Calculated properties

We ran EAM (force field) on PtNiCu2Al6 [P3m1] and found that its wavenumber of the lowest-lying optical phonon at the Brillouin zone centre (negative if imaginary) is 39.82 cm⁻¹.

When Zr₄BaO₉ [Pmmn, no. 59] is calculated with CHGNet 0.3.0 (machine-learned potential), the wavenumber of the lowest-lying optical phonon at the Brillouin zone centre (negative if imaginary) is 24.01 cm⁻¹.

We ran Stillinger-Weber (force field) on Cd6Hg2Se5Te3 [P3m1] and found that its wavenumber of the lowest-lying optical phonon at the Brillouin zone centre (negative if imaginary) is 20.03 cm⁻¹.

When ZnPd₅Zr [P4/mmm, no. 123] is calculated with SG4, the wavenumber of the lowest-lying optical phonon at the Brillouin zone centre (negative if imaginary) is 102.6 cm⁻¹.

We ran LDA on Pb2SSe [R3m] and found that its wavenumber of the lowest-lying optical phonon at the Brillouin zone centre (negative if imaginary) is 53.49 cm⁻¹.

We ran PET-OMAD-S (machine-learned potential) on CaLiBN₂ [I4̄m2, no. 119] and found that its wavenumber of the lowest-lying optical phonon at the Brillouin zone centre (negative if imaginary) is 112.1 cm⁻¹.

We ran PET-OMAD-S (machine-learned potential) on PbTi₄SiC₂ [P6̄m2, no. 187] and found that its wavenumber of the lowest-lying optical phonon at the Brillouin zone centre (negative if imaginary) is 56.04 cm⁻¹.

We ran MACE-MPA-0 (machine-learned potential) on AlRu₃Ti₄ [Pmmm, no. 47] and found that its wavenumber of the lowest-lying optical phonon at the Brillouin zone centre (negative if imaginary) is 77.13 cm⁻¹.

We ran PET-MAD-S 1.6 (machine-learned potential) on ordered Ba₀.₅Ca₀.₅F [R3̄m, no. 166] and found that its wavenumber of the lowest-lying optical phonon at the Brillouin zone centre (negative if imaginary) is 111.0 cm⁻¹.

When vanadium hemicarbide [P3̄m1, no. 164] (at the lattice parameters of Ta₂C) is calculated with PBEsol, the wavenumber of the lowest-lying optical phonon at the Brillouin zone centre (negative if imaginary) is 176.3 cm⁻¹.

When Ga₅CoU [P4/mmm, no. 123] (+1% uniaxial strain parallel to [001]) is calculated with r2SCAN, the wavenumber of the lowest-lying optical phonon at the Brillouin zone centre (negative if imaginary) is 104.2 cm⁻¹.

We ran MACE-MPA-0 (machine-learned potential) on NiMo₂As [P2₁/m, no. 11] and found that its wavenumber of the lowest-lying optical phonon at the Brillouin zone centre (negative if imaginary) is 30.54 cm⁻¹.

When PbY₂C [P6₃/mmc, no. 194] is calculated with HSE06, the wavenumber of the lowest-lying optical phonon at the Brillouin zone centre (negative if imaginary) is 41.07 cm⁻¹.

We ran MACE-MPA-0 (machine-learned potential) on Mg2SnS4 [P-3m1] and found that its wavenumber of the lowest-lying optical phonon at the Brillouin zone centre (negative if imaginary) is 72.42 cm⁻¹.

We ran PET-OMat-S (machine-learned potential) on Al₆CuSb₂ [P6̄2m, no. 189] and found that its wavenumber of the lowest-lying optical phonon at the Brillouin zone centre (negative if imaginary) is -25.59 cm⁻¹.

When Ga₃Fe₄Si [Im3̄m, no. 229] is calculated with MACE-MPA-0 (machine-learned potential), the wavenumber of the lowest-lying optical phonon at the Brillouin zone centre (negative if imaginary) is 89.70 cm⁻¹.

When Ni₅CoFeMn [Amm2, no. 38] is calculated with PBEsol, the wavenumber of the lowest-lying optical phonon at the Brillouin zone centre (negative if imaginary) is 157.7 cm⁻¹.

When Ni₄Pd₄Fe [C2/m, no. 12] is calculated with EAM (force field), the wavenumber of the lowest-lying optical phonon at the Brillouin zone centre (negative if imaginary) is 76.66 cm⁻¹.

We ran PET-MAD-S 1.6 (machine-learned potential) on La2Pt2Pd2P3 [I-4m2] and found that its wavenumber of the lowest-lying optical phonon at the Brillouin zone centre (negative if imaginary) is 58.75 cm⁻¹.

We ran PBEsol on RuAc₂NaSe₆ [Fm3̄m, no. 225] (remark: not the ground state) and found that its wavenumber of the lowest-lying optical phonon at the Brillouin zone centre (negative if imaginary) is -80.03 cm⁻¹.

We ran r2SCAN on thallium(I) hexafluoroantimonate [R3̄, no. 148] and found that its wavenumber of the lowest-lying optical phonon at the Brillouin zone centre (negative if imaginary) is 47.65 cm⁻¹.

We ran PET-OMAD-S (machine-learned potential) on SnInAu₆ [P6̄m2, no. 187] and found that its wavenumber of the lowest-lying optical phonon at the Brillouin zone centre (negative if imaginary) is 28.54 cm⁻¹.

When TiNiGe [P-6m2] is calculated with PET-OMat-S (machine-learned potential), the wavenumber of the lowest-lying optical phonon at the Brillouin zone centre (negative if imaginary) is 107.4 cm⁻¹.

When CaMgGa4 [P6/mmm] is calculated with PET-OMAD-S (machine-learned potential), the wavenumber of the lowest-lying optical phonon at the Brillouin zone centre (negative if imaginary) is 62.17 cm⁻¹.

When Cu₂Ag₈Mn [C2/m, no. 12] is calculated with PET-OMat-S (machine-learned potential), the wavenumber of the lowest-lying optical phonon at the Brillouin zone centre (negative if imaginary) is 68.08 cm⁻¹.

When Ni₃RuV₂ [P4/mmm, no. 123] is calculated with PBEsol, the wavenumber of the lowest-lying optical phonon at the Brillouin zone centre (negative if imaginary) is 103.4 cm⁻¹.

We ran PET-MAD-S 1.6 (machine-learned potential) on CaLi₂AsP [I4mm, no. 107] and found that its wavenumber of the lowest-lying optical phonon at the Brillouin zone centre (negative if imaginary) is 120.7 cm⁻¹.

We ran EAM (force field) on AlAg₈ [C2/m, no. 12] and found that its wavenumber of the lowest-lying optical phonon at the Brillouin zone centre (negative if imaginary) is 89.45 cm⁻¹.

We ran PBEsol on CoFeSc₄ [P4/mmm, no. 123] and found that its wavenumber of the lowest-lying optical phonon at the Brillouin zone centre (negative if imaginary) is 66.39 cm⁻¹.

When Cd6S2Se3Te [Cm] is calculated with LDA, the wavenumber of the lowest-lying optical phonon at the Brillouin zone centre (negative if imaginary) is 27.82 cm⁻¹.

When Ti₃C₂N [Immm, no. 71] is calculated with PET-OMat-S (machine-learned potential), the wavenumber of the lowest-lying optical phonon at the Brillouin zone centre (negative if imaginary) is 256.4 cm⁻¹.

We ran PET-OMat-S (machine-learned potential) on BaPtAl2 [Cmcm] and found that its wavenumber of the lowest-lying optical phonon at the Brillouin zone centre (negative if imaginary) is 51.77 cm⁻¹.